crystal, system, method, remark, bond length d(O-Ti) [Å], interatomic distance of the O-Ta bond (substrate to adsorbate) [Å], acceptor···H separation in the H bond accepted from O–H [Å]
anatase TiO2(001) hydroxylated to 4.7 terminal OH groups/nm², "surface O atom (bonded to Ti, and to Ta of the adsorbate; accepting an H bond from O; 0.1 Å above the adsorbate-free surface's top heavy atom) beside the adsorbed product of the step O-H* + Ta(NMe2)5 → O-Ta(NMe2)4* + HNMe2, coverage 0.78 per nm²", r²SCAN+rVV10, the real surface's full reconstruction is left out; the product may have lower forms, 1.79, 2.10, 1.63